DFT results

crystal	symmetry	system	functional	remark	result	measured
Zr-Cd compound Zr2Cd	I4/mmm	-	PBE	-	formation energy from the elements -0.12 eV per atom	-
hafnium zirconate	P-4m2	(001) in-plane biaxial strain of +0.75%	LDA	-	volume per atom 10.8 Å³/atom	-
ZrMoS4 (zirconium molybdenum sulfide)	P2/m	-	rVV10	-	formation energy from the elements -1.12 eV per atom	-
Li2Sr2CTe	Pmn2_1	-	HSE06@PBE	-	calculated energy band gap 1.18 eV	-
CuNi2O3 (copper nickel oxide)	C2/m	-	SevenNet-l3i5 (machine-learned potential)	without LO-TO splitting	highest optical phonon frequency at Γ 476 cm-1	-
Ta-Ru compound TaRu3	Pm-3m	uniaxial strain ε = +1.5% along [110]	LDA	doubtful: the k-mesh, or the interpolation on it, may be too coarse	ΔE vs. the undeformed cell 3.474 meV/atom; σ (uniaxial, tension positive) 5.726 GPa	-
Pb2ZnTe3 (lead zinc telluride)	I-4m2	at the lattice parameters of Cd2ZnTe3	PBEsol	-	calculated energy band gap 0.00 eV	-
In2GaAlO6	Cm	-	HSE06@PBE	-	calculated energy band gap 2.83 eV	-
W2MoVS8	Pmm2	+2% uniaxial strain along [001], other dimensions held	PBE+D3(BJ)	-	average nearest-neighbour interatomic distance 2.383 Å; distance from molybdenum to the closest atom in its first coordination shell 2.392 Å; largest Mo–ligand distance in the first coordination shell 2.401 Å	-
TiO2-II	Pbcn	+2% biaxial strain in the (100) plane, other dimensions held	LDA	-	calculated minimum direct energy gap 2.509 eV	unstrained TiO2 (anatase, I41/amd): smallest direct gap 3.5 eV
Ta5NbN6 (tantalum niobium nitride)	Cm	(010) in-plane biaxial strain of -0.5%	PBE	-	density of states within about 0.4 eV of the Fermi energy 0.116 states/eV per atom; ΔE vs. the undeformed cell 1.292 meV/atom; average in-plane stress (tensile positive) -3.328 GPa	-
Ga4SbP3	P-43m	-	PET-OMAD-S (machine-learned potential)	-	formation energy from the elements -0.28 eV per atom	-
cubic aluminium phosphide	-	uniaxial strain ε = -0.8% along [110]	PET-OMAD-S (machine-learned potential)	-	ΔE vs. the undeformed cell 0.527 meV/atom; σ (uniaxial, tension positive) -0.982 GPa	-
Ru-Co compound RuCo	Pm-3m	-	LDA	-	volume per atom 11.7 Å³/atom	-
CuAl	Pm-3m	-	EAM (force field)	without LO-TO splitting	highest optical phonon frequency at Γ 240 cm-1	-
zinc blende gallium(III) arsenide	-	-	PBEsol0	-	calculated energy band gap 1.50 eV	band gap 1.43 eV (zincblende)